{"formula": "monoclinic Ca2MnBiO6", "sg": "C2/m, monoclinic", "xc": "PBEsol", "remark": "not the ground state; without LO-TO splitting", "maximum zone-center phonon frequency (no LO-TO splitting) [1/cm]": 558}
{"formula": "2H-TaS2", "case": "point defect Mg_Ta, 1 in 8", "xc": "r2SCAN", "remark": "doubtful: it includes the strain energy of another functional's geometry", "energy of substitution [eV]": 2.04}
{"formula": "monoclinic Ti4W", "sg": "P21/m, monoclinic", "xc": "EAM (force field)", "remark": "without LO-TO splitting", "maximum zone-center phonon frequency (no LO-TO splitting) [1/cm]": 302}
{"formula": "monoclinic K2H2MnOF5", "sg": "P21/m, monoclinic", "xc": "PBEsol", "remark": "not the ground state", "largest on-site spin moment [Bohr magnetons]": 3.323}
{"formula": "(11-20)-oriented trigonal Cd2Hg2SSe3 surface", "sg": "P3m1, trigonal", "case": "4.3 Å film", "xc": "HSE06", "conduction band minimum below the vacuum level [eV]": 3.65}
{"formula": "PtPd2In", "sg": "P4/mmm", "case": "Au substituting for Pd, 12.5% Au", "xc": "r2SCAN", "lattice parameter along the a axis [Å]": 4.026, "length of lattice vector c [Å]": 4.018, "average bond length at the dopant site (12 nearest neighbors) [Å]": 2.861, "ΔV/V (per-atom volumes) [%]": 1.032}
{"formula": "(100)-oriented orthorhombic Cs2RbMnO4 surface", "sg": "Imm2, orthorhombic", "case": "15.7 Å film", "xc": "MACE-MPA-0 (machine-learned potential)", "specific surface energy [J/m²]": 0.33}
{"formula": "Ti3W2Zn", "case": "(110) surface slab, about 9 Å thick, with Hf for the outermost Ti", "xc": "HSE06", "density of states within about 0.2 eV of the Fermi energy [states/eV per atom]": 0.723}